Crystal & Functional & Remark & Ta_Mo–V_Mo pair migration barrier [eV] \\
\hline
diffusive transport of tantalum in the bulk of molybdenum & r²SCAN & this method missed its lab check & 1.42 \\